{"compound": "AlCrP2O2N4", "space_group": "Pmc21", "system": "temperature: 300, grain: 20", "method": "r2SCAN", "fractional four-phonon contribution to the inverse lifetime of heat-carrying phonons at 300 K from Boltzmann transport theory at the r2SCAN level [%]": 1.9, "Λ50 at 300 K (phonon BTE, r2SCAN) [nm]": 134.1}
{"compound": "Lu2Co3Ga9", "space_group": "#63", "method": "r2SCAN", "shear modulus [GPa]": 77, "elastic modulus [GPa]": 191}
{"compound": "tin diiodide (SnI2)", "space_group": "#136", "method": "r2SCAN", "magnetic moment [μB per atom]": 0.0}
{"compound": "Rb2Pd", "space_group": "#225", "method": "r2SCAN", "density ρ [g cm⁻³]": 3.47, "formation energy ΔEcp relative to the most competing phases [meV per atom]": 123, "atomization energy per atom [eV/atom]": 1.75}
{"compound": "MgCdTe2", "space_group": "P-4m2", "method": "HSEsol", "calculated smallest direct gap [eV]": 2.29, "calculated band gap with SOC [eV]": 1.99, "density ρ [g cm⁻³]": 4.84, "formation energy ΔEcp relative to the most competing phases [meV per atom]": 3}
{"compound": "BaPt2Au", "space_group": "#166", "method": "PBEsol", "shear modulus [GPa]": 29, "elastic modulus [GPa]": 77}
{"compound": "Mg24Bi8N7", "space_group": "#221", "method": "r2SCAN", "magnetic moment [μB per atom]": 0.0}
{"compound": "Ca3Hg3Sb4", "space_group": "#11", "method": "r2SCAN", "density ρ [g cm⁻³]": 6.80, "formation energy ΔEcp relative to the most competing phases [meV per atom]": 46, "atomization energy per atom [eV/atom]": 2.40, "density of states at the Fermi level [per eV per atom]": 0.04}